- otherwise chlorine-terminated Si(001)-2×1 surface, reaction Ga(CH3)3(g) → Ga(CH3)2* + CH3* (dissociative adsorption) at the two atoms of one dimer (bare Si and bare Si), 2.36 nm² surface cell: r2SCAN+rVV10 d(Ga–Si) of the new bond in the product 2.45 Å, d(C–Si) of the new bond in the product 1.88 Å